First-principles data

We ran PET-MAD-S 1.6 (machine-learned potential) on SnPtRuSc in I-4m2, #119 and found that its lowest optical phonon at the zone centre (negative if imaginary) is 110.9 cm⁻¹.
When ordered HgS₀.₆Te₀.₄ in I-4m2, #119 is calculated with PBEsol, the lowest optical phonon at the zone centre (negative if imaginary) is 11.33 cm⁻¹.
We ran SevenNet-l3i5 (machine-learned potential) on Ag2TaAsO6 in P-1 and found that its lowest optical phonon at the zone centre (negative if imaginary) is 33.69 cm⁻¹.
We ran PET-OMat-S (machine-learned potential) on CoAl (cobalt aluminide) in Pmmn, #59 and found that its lowest optical phonon at the zone centre (negative if imaginary) is 145.1 cm⁻¹.
When WHf₂C₃ in P-3m1, #164 is calculated with PET-OMat-S (machine-learned potential), the lowest optical phonon at the zone centre (negative if imaginary) is 82.09 cm⁻¹.
When Al₃PtNb₂ in Cmmm, #65 is calculated with r²SCAN, the lowest optical phonon at the zone centre (negative if imaginary) is 72.98 cm⁻¹.
We ran r²SCAN on Ti₂ZnMg₃O₈ in R-3m, #166 and found that its lowest optical phonon at the zone centre (negative if imaginary) is 145.0 cm⁻¹, its mean electronic relative permittivity is 3.831, its long-wavelength refractive index (mean over directions) is 1.957 and its birefringence (extraordinary less ordinary index) is -0.063.
We ran PBEsol on GeAs2 in Pa-3 and found that its lowest optical phonon at the zone centre (negative if imaginary) is 51.93 cm⁻¹.
When PdLa₃Ba in Pm-3m, #221 is calculated with PET-OMAD-S (machine-learned potential), the lowest optical phonon at the zone centre (negative if imaginary) is -32.34 cm⁻¹.
We ran PBEsol on Y₂CN₂O₂ in P-3m1, #164 ([11-20], [1-100] shear strain component = +4.5%) and found that its lowest optical phonon at the zone centre (negative if imaginary) is 119.3 cm⁻¹, its mean electronic relative permittivity is 4.127 and its long-wavelength refractive index (mean over directions) is 2.031.
When Au2AlBSe4 in I-4 is calculated with PBEsol, the lowest optical phonon at the zone centre (negative if imaginary) is -25.31 cm⁻¹.
We ran PBEsol on GaGeP in P3m1, #156 ([0001], [11-20] shear strain component = +4.5%) and found that its lowest optical phonon at the zone centre (negative if imaginary) is 59.45 cm⁻¹.